formula	case	functional	remark	infrared intensity per cell for polarization perpendicular to the surface [km/mol]
α-cristobalite SiO2(101) with 4.9 single silanols per nm²	band of the antisymmetric N-C stretch of CH3 bonded to N (mixed with the rock of CH3 bonded to C; rock of CH3 bonded to N; one mode per cell) at the reacting site after the step O-H* + Mo(NtBu)2(NMe2)2 → O-Mo(NtBu)2(NMe2)* + HNMe2, 1.6 nm² cell	rev-vdW-DF2	not checked against measurements; the product may have lower forms	0.8
β-Si3N4(0001) with 6.0 NH2/nm² and 6.0 NH/nm²	band of the N-H stretch of weakly hydrogen-bonded NH bonded to two Si (2 modes per cell) at the reacting site before the step N-H* + MoF6 → N-MoF5* + HF, 1.5 nm² supercell	PBEsol	not checked against measurements	37
(2×1)-reconstructed Si0.5Ge0.5(100) surface with each dimer atom capped by a single H	band of the skeletal bend at Mo bonded to Cl, two O and Si (mixed with the Mo-Cl stretch of Cl bonded to Mo; one mode per cell) at the reacting site after the step Si-H* + MoO2Cl2 → Si-MoO2Cl* + HCl, 1.2 nm² supercell	rev-vdW-DF2	not checked against measurements; one random arrangement of the alloy; the product may have lower forms	0.0
pristine Si(001)(2×1)	band of the symmetric Ge-H stretch of GeH2 bonded to Ge and Si (one mode per cell) at the reacting site after the step Ge2H6(g) → Ge2H5* + H* (at neighbouring atoms of two dimers in one row (bare Si and bare Si)), 2.4 nm² supercell	r²SCAN+rVV10	not checked against measurements; this method's intensities are noisy on Si and Ge, and weak ones by twofold or more; the product may have lower forms	19
hydroxylated monoclinic HfO2(-111), with 2.3 terminal OH and 2.3 bridging OH per nm²	band of the bend of OH bonded to two Hf (mixed with the Hf-O stretch of OH bonded to two Hf; the 5th highest in wavenumber of 5 such; one mode per cell) at the reacting site after the step O-HfCl3* + H2O → O-HfCl2(OH)* + HCl (earlier: HfCl4 binds at O-H and loses Cl as HCl), 1.3 nm² cell	PBEsol	not checked against measurements; the product may have lower forms	27
clean AlN(10-10)	band of the scissor of NH2 bonded to Al and N (one mode per cell) at the reacting site after the step N2H4(g) → N2H3* + H* (at two bonded surface atoms (bare Al and bare N)), 1.2 nm² supercell	rev-vdW-DF2	not checked against measurements; the product may have lower forms	11
surface-hydroxylated α-Al2O3(0001) with bridge-bonded OH at an areal density of 15.3 nm⁻²	band of the bend of OH bonded to two Al and Mo (mixed with the bend of OH bonded to two Al; the highest in wavenumber of 4 such; one mode per cell) at the reacting site after the step O-H* + MoOCl4 → O-MoOCl3* + HCl, 1.4 nm² supercell	r²SCAN+rVV10	not checked against measurements; the product may have lower forms	16
clean Si0.75Ge0.25(001)-2×1	band of the rock of GeH3 bonded to Si (mixed with the motion of the slab's own bonds; 2 modes per cell) at the reacting site after the step GeH4(g) → GeH3* + H* (at the two atoms of one dimer (bare Si and bare Si)), 2.4 nm² cell	PBEsol	not checked against measurements; the product may have lower forms	1.1
Ge(100)-(2×1):H with one H bonded to each Ge of every dimer	band of the antisymmetric C-H stretch of CH2 bonded to C and N (2 modes per cell) at the reacting site after the step Ge-H* + Hf(NEtMe)4 → Ge-Hf(NEtMe)3* + HNEtMe, 1.3 nm² supercell	rev-vdW-DF2	not checked against measurements; the product may have lower forms	18
(0001)-oriented hexagonal La2O3 with a hydroxylated surface (OH coverage: 10.0 nm⁻²)	band of the bend of OH bonded to two La (the higher in wavenumber of 2 such; one mode per cell), 1.2 nm² supercell	PBEsol	not checked against measurements; one of several forms of this termination	1.3
fluorinated wurtzite ZnO(10-10), with 11.9 F per nm²	band of the antisymmetric Zn-F stretch of F bonded to two Zn (mixed with the skeletal bend at Zn bonded to two F and two O; skeletal bend at Zn bonded to four F and O; the higher in wavenumber of 2 such; 8 modes per cell), 1.3 nm² supercell	r²SCAN+rVV10	not checked against measurements	3.2